First-principles data

We ran transition-state theory on HSE06-D3(BJ)//r2SCAN+rVV10 on the reaction O-H* + HfCpCl3 → O-Hf(C5H5)Cl2* + HCl (HfCpCl3 = trichloro(cyclopentadienyl)hafnium) at a full inhibitor layer of acetylacetone (enol) (bound by Hacac + OH* → C5H7O2* + H2O; 3.3 per nm²) on amorphous HfO2 with 6.7 OH per nm² (1.19 nm² cell, gas at 10 Pa) (remark: not checked against measurements; a surface atom is drawn up, over an unknown barrier; an unconfirmed saddle; one patch of a glass that a learned potential made; with estimated vibrations) and found that its log10 of the rate constant of the reaction from the adsorbed state in s⁻¹ (250 °C) is -10.0.